| Compound | Space group | System | Theory | Remark | Result |
|---|---|---|---|---|---|
| m-ZrO$_{2}$ | - | Zn at the Zr position (ZnZr), charge -1, spin 1/2, about C1 symmetry, nucleus: O with 3 Zr at 2.07 to 2.18 Å, 2.39 Å from the atom with the most spin | r2SCAN on HSE06 geometries | this charge is never the stable one | quadrupole coupling eQVzz/h of ¹⁷O -2.63 MHz; net spin on the atom (in its Voronoi cell) 0.186 electrons |
| wet chemical oxidation of the Ge-Te bond in GeTe (cluster model GeH$_{2}$(OH)-TeGeH$_{3}$) by aqueous H$_{2}$O$_{2}$ | - | 3 further explicit waters, etchant at 1 mol/L, a second alternative to the lowest path found, multistep oxidation | PBE0-D3(BJ)/SMD//B3LYP-D4 | this method missed its lab check | Gibbs energy barrier at 25 °C (largest rise from the reactants or any minimum reached first) 107.9 kJ/mol |
| InP | - | H–vacancy complex (H$_{\mathrm{i}}$–V$_{\mathrm{In}}$), charge -1, spin 1/2, about Cs symmetry, nucleus: P with 4 In at 2.56 to 2.57 Å, 4.06 Å from the atom with the most spin, mean of 2 alike | hybrid DFT (HSE06) | the isotropic part lacks core polarization | isotropic ³¹P hyperfine coupling a 33.2 MHz; axial ³¹P hyperfine coupling b (A∥ = a + 2b) 15.9 MHz |
| Si0.5Ge0.5(100)-(2×1), with one Cl on each dimer atom, after adsorbing 6.5 O per nm² | - | 1.23 nm² cell | r2SCAN+rVV10 | a rebuilt layer, which a real surface needn't reach; one random arrangement of the alloy | mean Bader charge before the modification (surface Si bonded to 1 O of the added atoms) 0.67 e; mean Bader charge after the modification (surface Si bonded to 1 O of the added atoms) 1.69 e |
| In$_{2}$O$_{3}$ in the amorphous state | - | reaction In-O + HBr → In-Br + H-O of one molecule with one In-O bond, reaction product at a typical 2.19 Å bond, attacked In 6-fold coordinated by O, leaving O bound to 4 In at 97°, 98° and 99° to the bond | r2SCAN+rVV10 | a learned potential made the glass; other bonds change too; the molecule falls apart with no barrier | Bader charge of the attacked In 1.84 e; Bader charge of the leaving O -1.28 e; Bader charge of the molecule's Br -0.61 e; Bader charge of the transferred H 0.64 e |
| cubic Y$_{2}$O$_{3}$ | No. 206 | Hf–Al complex (HfY–AlY), lowest-energy configuration for each charge state | DFT (r2SCAN) | not checked against measurements | relaxation volume (charge +1, Fermi level at the valence band top) -16.6 Å³; relaxation volume (charge +1, Fermi level at the conduction band bottom) -12.3 Å³; slope of the formation energy with tensile biaxial strain in the (001) plane (charge +1, Fermi level at the valence band top, minimum over orientations) 132 meV/%; slope of the formation energy with tensile biaxial strain in the (001) plane (charge +1, Fermi level at the valence band top, maximum over orientations) 174 meV/%; slope of the formation energy with tensile strain under uniaxial stress along [110] (charge +1, Fermi level at the valence band top, minimum over orientations) -17 meV/%; slope of the formation energy with tensile strain under uniaxial stress along [110] (charge +1, Fermi level at the valence band top, maximum over orientations) 123 meV/% |
| amorphous oxide of In and Ga in the atomic ratio 3:1 | - | O atom (bonded to 3 In and 1 Ga; 3.44 Å from the defect) at interstitial H (charge -1; as a hydroxyl; nearest metals In at 2.4 Å, In at 2.6 Å, In at 2.8 Å, In at 2.8 Å and In at 3.5 Å) | DFT (r2SCAN) | not checked against measurements; a learned potential made the glass; it may ionize in a larger cell; metals trap two of the electrons, and in HSE06 such forms are almost never as stable as charge +1; includes a lasting rearrangement of the glass; without the cell's charged background, about 0.2 eV higher per unit of positive charge; with the core hole its sign may differ | initial-state O 1s binding-energy shift (relative to its element's mean in the defect-free film) 0.40 eV; initial-state O 1s binding-energy shift (relative to the same atom without the defect) 0.37 eV |
| Ga$_{2}$O$_{3}$ in the amorphous state | - | O atom (neighbours Ga at 1.88 Å (which has 4 O), Ga at 1.91 Å (4 O), Ga at 2.20 Å (5 O), Ga at 2.20 Å (6 O); 3.96 Å from the defect) at an O vacancy holding one H (charge +1; as H on metal; the missing O was bonded to 3 Ga; nearest metals Ga at 1.8 Å, Ga at 2.1 Å, Ga at 2.4 Å, Ga at 3.2 Å and Ga at 3.5 Å) | HSE06 ΔSCF on r2SCAN geometries | not checked against measurements; a learned potential made the glass; without the cell's charged background, about 0.2 eV higher per unit of positive charge | core-level O 1s binding-energy shift (relative to its element's mean in the defect-free film) 0.41 eV |
| Ge(100)-(2×1), with one SH and one H on each dimer, and every SH on the same side of the row | - | Hf atom (in C6H18HfN3; bonded to 3 N, and to S of the surface) of the adsorbed product of the step S-H* + Hf(NMe2)4 → S-Hf(NMe2)3* + HNMe2, coverage 0.78 per nm² | r2SCAN ΔSCF on r2SCAN+rVV10 geometries | not checked against measurements; the product may have lower forms; less sure for a transition metal in a compound | core-level Hf 4f7/2 binding-energy shift (relative to Hf bonded to 4 N in gaseous Hf(NMe2)4) 0.01 eV; initial-state part of the Hf 4f7/2 shift (relative to Hf bonded to 4 N in gaseous Hf(NMe2)4) 1.25 eV; final-state (screening) part of the Hf 4f7/2 shift (relative to Hf bonded to 4 N in gaseous Hf(NMe2)4) -1.24 eV |
| wurtzite GaN | P63mc | Mn on Ga's site next to interstitial F, charge +2, spin 1/2, about Cs symmetry | hybrid DFT (HSE06) | may be spin-contaminated | net spin on all the F atoms -0.06 electrons; net spin on all the Ga atoms 0.05 electrons; net spin on all the Mn atoms 1.72 electrons; net spin on all the N atoms -0.71 electrons |
| am-HfO$_{2}$ with a surface F concentration of 6.7 at./nm² | - | surface F atom (bonded to 2 Hf; 1.6 Å below the adsorbate-free surface's top heavy atom) beside reacted F2 (split into 2 × F (on Hf)), areal coverage of 0.84 per square nanometer | r2SCAN+rVV10 | one small patch, and a learned potential made the glass; the surface is metastable, as it has a lower form; other products may be lower | bond length F-Hf 2.13 Å |
| TaC | Fm-3m | Sc migration by the vacancy mechanism, on Ta's site, paired with a vacancy of Ta, rich limits set by the pure elements or spontaneous vacancies, ignoring other compounds | DFT (r2SCAN) | this method missed its lab check; a saddle isn't fully relaxed; diffusion in real samples may be far faster | activation energy of diffusion with equilibrium vacancies (Ta-rich) 8.30 eV; activation energy of diffusion with equilibrium vacancies (C-rich) 7.67 eV |
| SiH$_{3}$Cl(ads) → SiH$_{3}$(ads) + Cl(ads) on NbSi$_{2}$(10$\bar{1}$2) (Si termination, Si precoverage 13.7 nm⁻²) | - | lateral cell area: 1.53 nm² | harmonic transition-state theory on RPBE//rev-vdW-DF2 | the surface itself rearranges; the layer has a lower arrangement that the search missed | log10 of the backward rate constant in s⁻¹ (300 °C, per site at unit coverages) -2.2 |
| clean In$_{0.5}$Ga$_{0.5}$As(110) surface | - | N atom (bonded to 2 H and N) of intact adsorbed N2H4, areal coverage of 0.69 per square nanometer | HSE06 ΔSCF on r2SCAN+rVV10 geometries | its lab check passed, but had no case like this; the alloy is an ordered stand-in | core-level N 1s binding energy (from the vacuum level of the adsorbate-free surface, calibrated to one measured line) 404.75 eV |
| O diffusion along a Σ9 symmetric tilt grain boundary in bcc W with (114) boundary plane and [1$\bar{1}$0] tilt axis | - | - | RPBE | the same calculation in r2SCAN missed its lab check | activation energy including any defect formation (along [1-10]) 0.87 eV; activation energy including any defect formation (along [22-1]) 2.88 eV; activation energy in the easiest direction minus the bulk's 0.67 eV; activation energy in the easiest direction minus the bulk's, plus the segregation energy -2.17 eV |
| amorphous Ga-Zn oxide (Ga:Zn = 2:1) | - | O atom (bonded to 2 Ga and 1 Zn; 3.24 Å from the defect) at an O vacancy with one H 2.6 Å away (charge -1; as H on metal; the missing O was bonded to 3 Ga; the metals nearest to the vacant site are Ga at 1.4 Å, Ga at 1.6 Å, Ga at 2.2 Å, Ga at 3.4 Å and Zn at 3.4 Å) | DFT (r2SCAN) | such values missed their lab check; a learned potential made the glass; metals trap two of the electrons | quadrupole coupling C_Q of ¹⁷O 5.62 MHz; field-gradient asymmetry η 0.63 |